amorphous GaZnO_x (Ga/Zn = 1/5), Zn atom (bonded to 4 O; 3.03 Å from the defect) (the higher in coupling of 2 such) at an O vacancy holding two H (charge 0; as two H on metals; the missing O was bonded to 2 Ga and 1 Zn; nearest metals Ga at 1.7 Å, Zn at 1.9 Å, Ga at 2.9 Å, Zn at 3.4 Å and Zn at 3.6 Å) by r²SCAN (remark: such values missed their lab check; a learned potential made the glass; includes a lasting rearrangement of the glass) -> ⁶⁷Zn quadrupolar coupling constant C_Q -17.4 MHz, quadrupole asymmetry parameter η 0.63
InGaZnO4 in the amorphous state, Ga atom (bonded to 4 O; 2.38 Å from the defect) at interstitial H (charge -1; as a hydroxyl; nearest metals Ga at 2.4 Å, Zn at 2.7 Å, In at 2.7 Å, Ga at 2.9 Å and Ga at 3.0 Å) by LAK on r2SCAN geometries (remark: such values missed their lab check; a learned potential made the glass; metals trap two of the electrons, and in HSE06 such forms are almost never as stable as charge +1; includes a lasting rearrangement of the glass) -> ⁷¹Ga quadrupole coupling constant (C_Q) 19.8 MHz
gaseous InH2, name: indium dihydride by ωB97M-V//ωB97X-D3(BJ) -> cation relaxation energy (E_relaxed − E_neutral geometry) -1.03 eV, ΔE for anion relaxation from the neutral equilibrium structure -0.41 eV
Pd(100) substrate with a pseudomorphic Ti coating by GGA-PBEsol (remark: the same calculation in r2SCAN+rVV10 missed its lab check on wetting) -> wetting energy per atom for monolayer 1 (relative to unstrained bulk metal, negative if wetting is favorable) -0.49 eV, film growth energy per atom for monolayer 2, referenced to the relaxed bulk metal -0.31 eV, film growth energy per atom for monolayer 3, referenced to the relaxed bulk metal 0.09 eV, change in surface free energy from the first ML at 0 K, with the metal chemical potential set to the bulk metal -1.04 J/m2, E_b(1 ML) = (E_slab + N E_atom − E_ML/slab)/N 6.31 eV, first-monolayer subsurface energy relative to the surface overlayer, per atom (negative if burial is favoured) -1.41 eV
TaN(10-11) surface reaction C2H5* → C2H4* + H* (ε phase, N-terminated slab) by r2SCAN+rVV10//rev-vdW-DF2 (remark: the same calculation in rev-vdW-DF2 missed its lab check) -> barrier height from the adsorbed reactant to the transition state 0.44 eV
gaseous NbF3, N2 bath gas at 100 Pa, reactant at 10 Pa by unimolecular rate theory on PBE0-D3(BJ) (remark: the same calculation in ωB97M-V missed its lab check on main-group rates; a ground state's spin is unsure) -> log k upper limit (base 10, k in s⁻¹) for total one-step unimolecular decomposition at 100 °C -60.9, log k upper limit (base 10, k in s⁻¹) for total one-step unimolecular decomposition at 200 °C -45.2, log k upper limit (base 10, k in s⁻¹) for total one-step unimolecular decomposition at 300 °C -35.1, log k upper limit (base 10, k in s⁻¹) for total one-step unimolecular decomposition at 400 °C -28.0
aqueous cleavage of the Si-Si bond of Si(BH3⁻)(SiH3)(OH)-SiH3 (a cluster model of silicon with boron) by OH⁻, 3 additional explicit water molecules, 1 M etchant, associative mechanism by ωB97M-V/SMD//B3LYP-D4 (remark: this method missed its lab check; continuum solvation is poor at so high a charge) -> E_elec(PC) rel. to isolated reactants -125.5 kJ/mol
amorphous indium gallium zinc oxide (In:Ga:Zn = 1:1:4 in atomic ratio) with interstitial hydrogen, average of O sites with first-shell composition Ga2Zn1 by r²SCAN (remark: a learned potential made the glass; not checked against measurements) -> relative energy with respect to the average oxygen site, charge +1 0.18 eV
bixbyite indium oxide, Cu-on-In substitution, charge 0, spin 1, on the In site with 6 O at a mean 2.18 Å, about S6 symmetry, nucleus: In with 6 O at 2.14 to 2.23 Å, 6.36 Å from the atom with the most spin, mean of 6 alike by DD-PBE0 on HSE06 geometries -> Voronoi spin population of the atom 0.000 electrons
Si(110) surface with all other surface sites capped by H, reaction SiHCl3(g) → SiHCl2* + Cl* (dissociative adsorption; SiHCl2 goes to the Ge atom and Cl to the Si atom) at two bonded surface atoms (bare Si and bare Ge), surface cell area 1.25 nm² by r2SCAN+rVV10 (remark: not checked against measurements) -> pre-reaction adsorption energy, negative when bound -0.36 eV, reaction energy with the separated reactants as the zero of energy, to the product -2.11 eV
initially bare MgO(100) surface at HBr coverage of 8.5 nm⁻², surface unit cell of 1.41 nm² by r2SCAN+rVV10 (remark: a rebuilt layer, which a real surface needn't reach) -> average Bader charge of added Br bonded to 2 Mg, at least one of which lies more than 0.6 Å above it -0.84 e, ⟨d(Br–Mg)⟩ for added Br with 2-fold Mg coordination and at least one bonded Mg more than 0.6 Å above it 2.591 Å
the reaction cyclo[C(CHCH)CH(O)CHCHCHCH]* → cyclo[C(CHC)CH(O)CHCHCHCH]* + H* on Ru(10-11) by harmonic transition-state theory on rev-vdW-DF2 (remark: this method missed its lab check on barriers) -> log10(k_1/s⁻¹), forward step, T = 200 °C 9.5, log10(k_1/s⁻¹), forward step, T = 300 °C 10.2, log10(k_1/s⁻¹), forward step, T = 400 °C 10.7, log10 of the reverse rate constant in s⁻¹ at 300 °C, per site at unit coverages 5.7